DFT results

formula, space group, system, theory, remark, result
CoNbSi, #216, +1.5% axial strain in the [111] direction, DFT-PBEsol, -, "strain energy per atom 2.666 meV/atom; σ (uniaxial, tension positive) 4.185 GPa"
Zr2Zn2GaSn, P-6m2, -, DFT-HSE06, -, formation energy -0.42 eV/atom
Rh2MgSi, #225, -, DFT-r2SCAN, -, V/N 13.2 Å3/atom
AgCdCaBa, #38, -, DFT-r2SCAN, -, resistivity ρ at 300 K 36.1 uOhm cm
CNH6F, R3m, +0.5% biaxial strain in the (0001) plane, DD-r2SCANH, -, "computed direct gap Eg,dir 11.78 eV"
Cs2Ge2O3, #166, -, DFT-r2SCAN, -, hole effective mass (harmonic mean over directions) 0.307 mₑ
AgCa2Ba, #123, -, MACE-MPA-0 (machine-learned potential), -, Hill shear modulus 10.85 GPa; VRH Young's modulus 27.44 GPa; C11 40.19 GPa; C12 7.05 GPa; C13 11.83 GPa; C33 33.56 GPa
AgMo, #38, -, DFT-HSE06, doubtful: it includes the strain energy of another functional's geometry, formation energy 0.58 eV/atom
SbAsTeSe2, Cm, -, vdW-DF3-opt2, doubtful: it includes the strain energy of another functional's geometry, formation energy -0.12 eV/atom
KLaSe2, R-3m, on the lattice of KSmSe2, DFT-r2SCAN, -, lowest optical-branch frequency at the BZ center (negative for an imaginary mode) 104.2 cm-1
PtS2Cl6, #2, at 2 GPa, DD-PBE0, -, computed E_gap 3.35 eV
CsBaAs, P4/nmm, -, DFT-HSE06, -, computed E_gap 1.41 eV